Simulation summary

zirconium germanate (space group I41/amd) (biaxially strained by +0.5% in the (001) plane) was studied in DFT-HSE06, where its computed band gap equals 6.3 eV.
Within HSEsol, Ga5N2PAs2 (space group R3m) (lattice fixed to that of Al5N2PAs2) is found to have a computed band gap of 0.0 eV.